First-principles data

- zero-bias junction of w-Al₀.₆₇Sc₀.₃₃N(0001) with Ti-terminated TiN(111) on both sides, 8 cation planes thick, ordered alloy with zigzag chains of the rarer cation, rock-salt TiN strained to fit the film, abrupt single-domain model, polarized from bottom to top, with one added N atom in the layer of cation plane 6 from the bottom, one per 55 Å², neutral cell: PBEsol with a finer k-mesh on r²SCAN+rVV10 geometries (remark: not checked against measurements; the electrode is strained by up to 5.6%) formation energy of the added N (relative to N2 at 0 K, uncorrected) 2.33 eV